| compound | symmetry | system | theory | remark | result |
|---|---|---|---|---|---|
| alpha-GaN | - | iron-for-gallium substitution next to a magnesium-for-gallium substitution, ground-state configuration in each charge state | HSE06 | not checked against measurements | ε(0/-1) − E_v 0.59 eV; pressure derivative of the (0/-1) level position above the valence-band maximum 7 meV/GPa; rate of change with pressure of E_C − E_T for the (0/-1) level 31 meV/GPa |
| α-cristobalite SiO2(101) surface with 4.9 single silanol groups per nm² | - | band of the symmetric C-H stretch of CH3 bonded to two Al (one mode per cell) at the reacting site after the step O-SiMe3* + Al2Me6 → O-Al2Me5* + SiMe4 (earlier: SiMe3(NMe2) binds at O-H and loses NMe2 as HNMe2), cell area 1.6 nm² | rev-vdW-DF2 | such values missed their lab check in r2SCAN+rVV10; the product may have lower forms | ω_harm 2896 cm-1 |
| unpassivated θ-TaN(0001), Ta-terminated | - | ordered monolayer of the amine C4H11N (R-NH2 → RNH2*, R = butyl), packing density 5.38 molecules/nm², 2 per supercell | BEEF-vdW on rev-vdW-DF2 geometries | this kind of calculation missed its lab check; such changes were mostly too negative | overlayer-induced change in work function ΔW -3.10 eV |
| adsorbate-free Ta(110) surface | - | ordered monolayer of the thiol C18H38S (R-SH → RS* + ½ H2, R = octadecyl), packing density 3.72 molecules/nm², 2 per supercell | r2SCAN+rVV10 on rev-vdW-DF2 geometries | not checked against measurements | reaction energy per molecule relative to the uncoated surface and gas-phase molecules (negative = favorable) -4.63 eV; bare-substrate work function 5.01 eV |
| an O vacancy with added H near the interface of SiO2 on the polar faces of 4H-SiC (model 3) | - | 0.8 Å into the amorphous SiO2 from interface 1, the Si face, (0001), of 4H-SiC against SiO2 | HSE06 | one site in one model; the passivant doesn't stay bonded at the defect; not checked against measurements | binding energy E_b referenced to an isolated H atom, positive for a bound state, with the defect charge unchanged at +2 2.47 eV |
| ZrS2 | P-3m1 | 1T polytype, in tension along [0001], other stresses relaxed | optB88-vdW | not checked against measurements | critical engineering strain ε_c at peak tensile stress 12.5 % |
| SiH2I2 adsorbed on Si-terminated Mo3Si(110) precovered with 14.8 F per nm² | - | 1.35 nm² cell | RPBE//rev-vdW-DF2 | the same calculation in rev-vdW-DF2 missed its lab check on clean surfaces; the surface itself rearranges; the layer rearranges into a lower form than its reference; an adsorbed state may be short-lived; it may split as it lands; may include a further rebuilding of the surface | chemisorption or physisorption energy (negative if bound) 0.25 eV |
| ferroelectric Pca2_1 HfO2(001) film sandwiched between Ti-terminated TiN(111) electrodes under short-circuit conditions | - | 8 cation planes thick, rock-salt TiN strained to fit the film, abrupt single-domain model, polarization counted from cubic fluorite, with 1/2 O removed and 1/2 F added for each outermost cation at its top interface, at the bottom electrode | RPBE on r2SCAN+rVV10 geometries | the same calculation in r2SCAN+rVV10 missed its lab check; includes any change in the interface's bonding | Δφ_Bn on switching P from pointing toward the electrode to pointing away from it -0.20 eV |
| Pca2₁ ZrO2 with Y on 6.25% and V on 6.25% of the cation sites | - | zero stress, one Zr28Y2V2O64 SQS supercell, coherent switching path through the t-phase | LDA | not checked against measurements; probably an upper bound | polarization reversal barrier 8.9 meV per formula unit |
| zinc blende GaAs | - | sulfur-for-arsenic substitution next to the gallium vacancy, charge 0, spin 1, about Cs symmetry, nucleus: S with 3 Ga at 2.37 Å, part of the defect, 4.01 Å from the atom with the most spin | DD-PBE0 on HSE06 geometries | the ground state is unsure | ³³S NQCC 19.0 MHz; Voronoi spin population of the atom 0.012 electrons |
| the reaction SiBr3CH3* → SiBr3* + CH3* on Mo/Si-terminated tetragonal MoSi2(110) | - | - | harmonic transition-state theory on RPBE//rev-vdW-DF2 | - | 200 °C forward rate constant, log10(k/s⁻¹) -4.0; 300 °C forward rate constant, log10(k/s⁻¹) -0.9; 400 °C forward rate constant, log10(k/s⁻¹) 1.2; common logarithm of the rate constant of the back reaction in s⁻¹ per site, at 300 °C and unit coverages 3.1; log10 of the reactive sticking coefficient at 300 °C -12.2 |
| reaction Ru(CH2CHCHCH2)(PhEt)* → Ru(CH2CHCHCH)(PhEt)* + H* on Ru(0001) precovered with 7.5 O per nm² | - | 1.59 nm² cell, PhEt: ethylbenzene | rev-vdW-DF2 | this method missed its lab check on clean surfaces' barriers; the barrier may be far too high, as the path may not begin at the reactant's lowest pose | transition-state energy relative to the gas-phase reactant -1.60 eV; difference in gas-referenced transition-state energy between the covered and clean surfaces (covered − clean) 1.47 eV |
| amorphous ternary oxide containing indium and gallium in a mole ratio of 1 to 2 | - | Ga atom (bonded to 4 O; 3.38 Å from the defect) at an O vacancy holding one H (charge +1; as H on metal; the missing O was bonded to 1 In and 3 Ga; nearest metals Ga at 1.9 Å, Ga at 1.9 Å, Ga at 2.2 Å, In at 2.3 Å and Ga at 3.4 Å) | LAK on r2SCAN geometries | such values missed their lab check; a learned potential made the glass | ⁷¹Ga NMR quadrupolar coupling parameter C_Q 16.2 MHz |
| 1L In2SSe2 (α-In2Se3 prototype, bottom→top S-In-Se-In-Se) | - | polar form with its fourfold metal at the bottom, uniform polarization reversal at fixed lattice, starting from fourfold metal below and sixfold above, s = path length over all atoms | r2SCAN+rVV10 | not checked against measurements | energy relative to the start at s = 4.97 Å 6.8 meV per 5-atom cell |
| hydroxylated anatase TiO2(001), with 4.7 terminal OH per nm² | - | surface Ti atom (bonded to 5 O, and to N of the adsorbate; 1.5 Å below the adsorbate-free surface's top heavy atom) beside intact adsorbed NEt3, coverage 0.78 per nm² | r2SCAN ΔSCF on r2SCAN+rVV10 geometries | the real surface's full reconstruction is left out; at best metastable, as a reacted form is lower; less sure for a transition metal in a compound | Ti 2p3/2 core-level shift with respect to the substrate line -0.16 eV; Ti 2p3/2 CLS in the initial-state approximation, relative to the substrate peak -0.18 eV; Ti 2p3/2 final-state shift vs. the substrate line 0.02 eV |
| a-In–Ga–Zn–O with cation ratio In:Ga:Zn = 10:1:1 | - | O atom (bonded to 2 In and 1 Ga at 1.84 to 2.24 Å), quenched sample no. 7, free of defects | r2SCAN | such values missed their lab check; a learned potential made the glass | NQCC C_Q for ¹⁷O 5.01 MHz; asymmetry η_Q of the quadrupole coupling tensor 0.59 |
| the reaction SiH2Cl2* → SiHCl2* + H* on Si-terminated CoSi2(111) precovered with 0.7 iPr-dad per nm² | - | 1.49 nm² cell, iPr-dad: 1,4-diisopropyl-1,4-diazabutadiene | harmonic transition-state theory on r2SCAN+rVV10//rev-vdW-DF2 | the same calculation in rev-vdW-DF2 missed its lab check on clean surfaces' barriers; the saddle is mainly another motion than the bond's breaking | 200 °C forward rate constant, log10(k/s⁻¹) 9.7; 300 °C forward rate constant, log10(k/s⁻¹) 10.1; 400 °C forward rate constant, log10(k/s⁻¹) 10.4; common logarithm of the rate constant of the back reaction in s⁻¹ per site, at 300 °C and unit coverages -2.1; base-10 logarithm of the reaction probability per incident gas molecule at 300 °C, if not blocked by the layer -2.1 |
| 3C-GaP | - | nitrogen-for-phosphorus substitution next to an oxygen-for-phosphorus substitution, charge state 0, total spin 1/2, point group approx. Cs | PBEsol on HSE06 geometries | - | total gallium spin population 0.56 electrons; total nitrogen spin population 0.07 electrons; total oxygen spin population 0.07 electrons; total phosphorus spin population 0.30 electrons |
| hexagonal La2O3 | P-3m1 | F on O's site next to Ge on La's site, charge +1, spin 1/2, on the O site with 6 La at a mean 2.73 Å, about Cs symmetry, nucleus: O with 1 Ge at 1.93 Å and 3 La at 2.50 to 2.58 Å, 1.93 Å from the atom with the most spin, mean of 2 alike | r2SCAN on HSE06 geometries | this charge is never the stable one; in a test radical the isotropic part was over 25% off the all-electron value | isotropic hyperfine interaction with the oxygen-17 nucleus -107 MHz; A_dip(¹⁷O) (A∥ = A_iso + 2A_dip) -20.2 MHz |
| amorphous In-Zn oxide (In:Zn = 2:1) | - | O atom (bonded to 3 In and 1 Zn; 3.23 Å from the defect) at an O vacancy (charge +2; the missing O was bonded to 3 In; nearest metals In at 1.9 Å, In at 2.2 Å, In at 2.5 Å, In at 3.0 Å and In at 3.2 Å) | r2SCAN | such values missed their lab check; a learned potential made the glass | NQCC C_Q for ¹⁷O -3.76 MHz; asymmetry η_Q of the quadrupole coupling tensor 0.78 |
| ordered AlSb0.75As0.25 | #215 | lithium-for-aluminum substitution, ordered compound, μ_i set to the pure elements | rev-vdW-DF2 with HSE06 band edges | not checked against measurements | defect formation energy at mid-gap 0.79 eV; q minimizing the formation energy E_f(q) at E_F = E_g/2 above the VBM -2 e |
| theta-Al2O3 | - | hafnium-for-aluminum substitution next to the aluminum vacancy, charge +1, spin 3/2, on the Al site with 4 O at a mean 1.77 Å and the Al site with 4 O at a mean 1.77 Å, about Cs symmetry, nucleus: Hf with 6 O at 1.98 to 2.16 Å, part of the defect, 3.41 Å from the atom with the most spin | HSE06 | the ground state is unsure; the isotropic part lacks core polarization | isotropic hyperfine coupling constant of ¹⁷⁷Hf -5.46 MHz; axial part (A∥ − A_iso)/2 of the ¹⁷⁷Hf hyperfine tensor 0.69 MHz |
| cubic Sc2O3 | - | iron-for-scandium substitution, lattice site of multiplicity 8 and Wyckoff letter a, bonded to 6 O, bond lengths averaging 2.12 Å | r2SCAN | - | Bader charge on Fe for defect charge state q = +2 2.00 e; Bader charge on Fe for defect charge state q = +1 1.95 e; Bader charge on Fe for defect charge state q = 0 1.88 e; Bader charge on Fe for defect charge state q = -1 1.44 e; Bader charge on Fe for defect charge state q = -2 1.16 e |
| second intermediate in the aqueous cleavage of the Si-O bond of SiF3-OZr(OH)3 (a cluster model of a silicate of Zr) by water (helped by H3PO4) | - | 3 further explicit waters, etchant at 1 mol/L, associative path; at this point: adduct | B3LYP-D4/C-PCM | - | d(Si–O) for the bond to the leaving group 1.723 Å |
| a free-standing (001) film of 6 cation layers cut from monoclinic (P21/c) Hf0.5Zr0.5O2 | - | Hf and Zr in alternate planes, 2×1 cell, bare, doped with 1 Si for Hf per 53 Å² cell, dopants in the middle layers | r2SCAN on r2SCAN+rVV10 geometries | not checked against measurements; its sign can depend on which middle layer the dopants took | change in the vacuum-level step ΔE_vac due to doping (high-E_vac minus low-E_vac surface, labeled before doping) -0.04 eV |
| ligand redistribution RhHF5(g) + AlH3(g) → RhH2F4(g) + AlH2F(g) | - | - | PW6B95-D3(BJ)//ωB97X-D3(BJ) | not checked against measurements; a species has a lower, rearranged form; a species is a high-lying quartet, not what would really form | H(products) − H(reactants) at 298 K -255.4 kJ mol⁻¹ |
| the reaction CH2N(CH)CH2* → CH2NCH2* + CH* on Pt(111) | - | - | r2SCAN+rVV10//rev-vdW-DF2 | not checked against measurements | energy change of the surface reaction, each species adsorbed on its own -0.89 eV |
| a-In–Ga–Zn–O with cation ratio In:Ga:Zn = 5:1:6 | - | O atom (bonded to 2 In and 1 Zn; 3.33 Å from the defect) at an O vacancy (charge +2; the missing O was bonded to 4 Zn; nearest metals Zn at 2.5 Å, Zn at 2.6 Å, Zn at 2.6 Å, Zn at 2.9 Å and Zn at 3.0 Å) | r2SCAN | not checked against measurements; a learned potential made the glass; without the cell's charged background, about 0.2 eV higher per unit of positive charge; with the core hole its sign may differ | ΔE_B(O 1s, initial state) with respect to the pristine-film O average 0.03 eV; initial-state O 1s core-level binding energy shift relative to the same atom in the defect-free structure 0.06 eV |
| a-In–Ga–Zn–O with cation ratio In:Ga:Zn = 1:3:6 | - | O atom (bonded to 2 Ga and 1 Zn; 3.04 Å from the defect) (the lower in coupling of 2 such) at an O vacancy (charge 0; the missing O was bonded to 1 Ga and 3 Zn; nearest metals Zn at 1.5 Å, Ga at 1.6 Å, Zn at 2.0 Å, Zn at 2.7 Å and Zn at 3.5 Å) | r2SCAN | such values missed their lab check; a learned potential made the glass | NQCC C_Q for ¹⁷O 5.45 MHz; asymmetry η_Q of the quadrupole coupling tensor 0.23 |
| ZnO | #186 | V_Zn at the perfect basal screw dislocation, Burgers vector 1/3⟨11-20⟩, line along ⟨11-20⟩, core structure: shuffle set, in the middle of a six-membered ring, one defect per 12.9 Å of line | r2SCAN | not checked against measurements | core-site defect level (0/-1) above bulk E_v 0.18 eV; core-site defect level (-1/-2) above bulk E_v 0.53 eV; charge transition level ε(0/-1) in the bulk, relative to the VBM 0.17 eV; charge transition level ε(-1/-2) in the bulk, relative to the VBM 0.57 eV |
| NbSi2 | #180 | titanium diffusing by the vacancy mechanism, Nb-site substitutional–vacancy pair, vacancy also on the Nb site | RPBE on r2SCAN geometries | not checked against measurements; an upper bound; activation energies built on it missed their lab check | migration energy along [001] 4.52 eV; upper bound on the migration barrier for three-dimensional diffusion 4.81 eV; E_saddle,max (solute hops) − E_min (solute–vacancy pair) 3.97 eV |
| HfC | #225 | calcium diffusing by the vacancy mechanism, Hf-site substitutional–vacancy pair, vacancy also on the Hf site | PBEsol on r2SCAN geometries | not checked against measurements | solute–vacancy binding enthalpy at 0 K (positive when the pair is bound) 1.55 eV |